Simulation summary

Calculations on Te-doped diamond (Fd-3m) with [Te] = 2.8×10²¹ cm⁻³ (1.56 at.% on C sites) (periodic array of neutral dopants, at the undoped r2SCAN lattice, third-lowest competing form, site symmetry -43m) with r²SCAN (remark: not checked against measurements) yield a total-energy difference from the preferred dopant configuration with site point group 3m of 0.28 eV, a mean radius R1 of the first coordination shell of Te of 1.896 Å and a Te offset from the regular lattice position of 0.00 Å.